DFT results

Compound & System & Method & Remark & Result \\
\hline
wet-etch step in which HF in water breaks the Si-O bond of the SiO2 cluster model Si(OH)2F-OSi(OH)3 & with 1 more explicit water and 1 M etchant, adduct-forming associative path & ωB97M-V/C-PCM//B3LYP-D4 & this method missed its lab check; in ωB97M-V/SMD it lies below a neighboring minimum, so is no barrier from that side & Gibbs energy of the second transition state relative to the separated reactants (H transfer, 25 °C) 33.7 kJ/mol \\
rupture of the Si–O bond of Si(NH2)3-OSiH3 (a model cluster for silicon oxynitride) by a water molecule with the aid of NH3 in aqueous solution & associative pathway, 3 additional explicit waters, etchant concentration 1 mol/L & LC-ωPBE-D3(BJ)/SMD//B3LYP-D4 & this method missed its lab check; in ωB97M-V/SMD it lies below a neighboring minimum, so is no barrier from that side & Gibbs energy of the second transition state relative to the separated reactants (H transfer, 25 °C) 39.1 kJ/mol \\
wet-etch step in which HCl in water breaks the Al-O bond of the Al2O3 cluster model Al(OH)F(H2O)-OAl(OH)2(H2O) & 3 additional explicit water molecules, 1 M preassociated etchant, incoming ligand binds to the metal first & ωB97M-V/SMD//B3LYP-D4 & this method missed its lab check; includes the metal's uptake of water; the metal may hold too few waters; forms with a further bridge, which can be much lower, were left out & Gibbs energy of the second transition state relative to the separated reactants (Al-O breaks, 25 °C) -6.5 kJ/mol \\
cleavage of the Si–Si bond in the Si cluster model SiH2(SiH3)-SiH3 by aqueous F⁻ & associative pathway, 6 additional explicit waters, etchant concentration 1 mol/L & r²SCAN-D4/SMD//B3LYP-D4 & this method missed its lab check; no saddle was found, so a constrained structure stands in for it & Gibbs energy of the second transition state relative to the separated reactants (Si-Si breaks, 25 °C) 99.3 kJ/mol; Gibbs energy of the third transition state relative to the separated reactants (Si-O forms, 25 °C) 110.8 kJ/mol \\
wet-etch step in which HCl in water breaks the Ge-O bond of the SiGe cluster model GeH(SiH3)2-OH & 1 M pre-complexed etchant, +3 explicit H2O, associative route & r²SCAN-D4/SMD//B3LYP-D4 & this method missed its lab check; no saddle was found, so a constrained structure stands in for it & Gibbs energy of the second transition state relative to the separated reactants (Ge-O breaks, 25 °C) 2.4 kJ/mol \\
the aqueous cleavage of the Sn-O bond of Sn(OH)3-OSn(OH)2CH3 (a cluster model of a tin-oxo resist) by H2O2 (keeping its O-O bond) & 3 further explicit waters, etchant at 1 mol/L, a path on which the metal first binds the new group & PBE0-D3(BJ)/SMD//B3LYP-D4 & this method missed its lab check; in ωB97M-V/SMD it lies below a neighboring minimum, so is no barrier from that side; includes the metal's uptake of water; the metal may hold too few waters; forms with a further bridge, which can be much lower, were left out & Gibbs energy of the second transition state relative to the separated reactants (H transfer, 25 °C) -31.9 kJ/mol \\
aqueous Ta-O scission with HF2⁻ as the etching species (TaO(OH)2-OTaO(OH)2 cluster for Ta2O5) & extra explicit waters: 4, etchant: 1 M, path: new group binds to the metal first & LC-ωPBE-D3(BJ)/SMD//B3LYP-D4 & this method missed its lab check; no saddle was found, so a constrained structure stands in for it; includes the metal's uptake of water; the metal may hold too few waters; forms with a further bridge, which can be much lower, were left out & Gibbs energy of the second transition state relative to the separated reactants (Ta-F forms and H transfer, 25 °C) -107.2 kJ/mol \\
Ti–N bond breaking by HF(aq) aided by H3O⁺(aq) at an oxidized titanium nitride surface (cluster model: TiF3-NHTi(OH)3) & 3 additional explicit water molecules, 1 M preassociated etchant, incoming ligand binds to the metal first & ωB97M-V/SMD//B3LYP-D4 & this method missed its lab check; in ωB97M-V/SMD it lies below a neighboring minimum, so is no barrier from that side; includes the metal's uptake of water; the metal may hold too few waters; forms with a further bridge, which can be much lower, were left out & Gibbs energy of the second transition state relative to the separated reactants (H transfer, 25 °C) -90.9 kJ/mol \\
aqueous-phase reaction of H2O with Si(SiH3)(OH)2-SiH3 (Si cluster model) that breaks the Si-Si bond & model with 4 extra explicit waters, reacting directly in pure water without forming an adduct & LC-ωPBE-D3(BJ)/SMD//B3LYP-D4 & this method missed its lab check; in ωB97M-V/SMD it lies below a neighboring minimum, so is no barrier from that side & Gibbs energy of the second transition state relative to the separated reactants (H transfer, 25 °C) 83.4 kJ/mol \\
the aqueous oxidation of the Ge-Ge bond of Ge(OH)3-GeH3 (a cluster model of germanium) by H2O2 with NH3 & 3 further explicit waters, etchant at 1 mol/L, its parts already together, multistep oxidation & ωB97M-V/SMD//B3LYP-D4 & this method missed its lab check; probably too high, as this functional overestimates saddles with a long O-O bond & Gibbs energy of the second transition state relative to the separated reactants (Ge-O forms, Ge-Ge breaks, O-O breaks and 2 H transfers, 25 °C) 105.0 kJ/mol \\
reaction in which aqueous H2O2 retains its O–O bond while splitting the Hf–N bond of a Hf(OH)3-NHHf(OH)3 cluster mimicking an oxidized hafnium nitride surface & extra explicit waters: 3, etchant: 1 M, path: new group binds to the metal first & ωB97M-V/SMD//B3LYP-D4 & this method missed its lab check; in ωB97M-V/SMD it lies below a neighboring minimum, so is no barrier from that side; includes the metal's uptake of water; the metal may hold too few waters; forms with a further bridge, which can be much lower, were left out & Gibbs energy of the second transition state relative to the separated reactants (H transfer, 25 °C) -168.1 kJ/mol; Gibbs energy of the third transition state relative to the separated reactants (H transfer, 25 °C) -194.8 kJ/mol \\
the aqueous oxidation of the Si-C bond of SiF3-CH2SiH3 (a cluster model of SiC or SiCO) by H2O2 with F⁻ & 3 further explicit waters, etchant at 1 mol/L, its parts already together, multistep oxidation & PBE0-D3(BJ)/SMD//B3LYP-D4 & this method missed its lab check; in ωB97M-V/SMD it lies below a neighboring minimum, so is no barrier from that side & Gibbs energy of the second transition state relative to the separated reactants (Si-O forms and 2 H transfers, 25 °C) 50.1 kJ/mol \\
the aqueous cleavage of the Ti-N bond of Ti(NH2)3-NHTi(NH2)3 (a cluster model of a nitrogen-rich nitride of Ti) by HO2⁻ (keeping its O-O bond) & 3 further explicit waters, etchant at 1 mol/L, a path on which the metal first binds the new group & ωB97M-V/C-PCM//B3LYP-D4 & this method missed its lab check; in ωB97M-V/SMD it lies below a neighboring minimum, so is no barrier from that side; includes the metal's uptake of water; the metal may hold too few waters; forms with a further bridge, which can be much lower, were left out & Gibbs energy of the second transition state relative to the separated reactants (H transfer, 25 °C) -266.8 kJ/mol \\